HSE run on Sc5SnBi4 [I4/m], (100) surface, 9.4 Å film finished: average DOS within approximately ±0.2 eV of the Fermi level = 0.367 states/eV per atom
vdW-DF3-opt2 run on AgGeTaO₅ [C2/c] finished: computed maximum gap around the Fermi energy = 2.203 eV, computed electronic gap between occupied and empty levels = 2.203 eV
HSE run on Hf₃Rh₂PdAl₃ [P6̄2m], (101̄0) slab, 6.2 Å film finished: work function = 3.97 eV
PET-OMat-S (machine-learned potential) run on BaEu₂Cu₆Al₃ [C2/m] finished: formation energy from the elements = -0.24 eV/atom
GGA-PBEsol run on Ag2Zn2Sn [P4/mbm], Li substituting for Zn, 1 in 12 finished: substitution energy E_sub = -0.63 eV
r²SCAN run on CaC2-type yttrium dicarbide, S substitutional on C (S_C), 3.12% S finished: a = 3.679 angstrom, lattice parameter c = 6.247 angstrom, avg. dopant–NN distance = 1.708 angstrom, relative change in volume per atom = 1.185 %
BEEF-vdW run on L21 MnCo₂Al, Bi substitutional on Mn (Bi_Mn), 1 in 8 finished: average DOS within approximately ±0.4 eV of the Fermi level = 0.623 states/eV per atom, spin polarization near E_F = 54.63 %, net spin magnetisation per cell = 30.16 μ_B, maximum local spin moment = 2.810 μ_B
GGA-PBEsol run on YAlN₂ [Pna2₁], (010) slab, 3.5 Å film finished: electron affinity χ = 1.97 eV
optPBE-vdW run on Pd5Ag7 [C2/m], (100) surface, 19.3 Å film finished: work function = 5.05 eV
GGA-PBEsol run on ScAuIn [P63/mmc], (10-10) surface, 12.4 Å film finished: E_surf = 1.41 J m⁻²
r²SCAN run on NiCuAl3 [R3m], (11-20) surface, 6.9 Å film finished: E_surf = 1.44 J m⁻²
r²SCAN run on YFe4Ni8 [C2/m] finished: a = 9.525 angstrom, lattice parameter b = 8.290 angstrom, lattice parameter c = 4.690 angstrom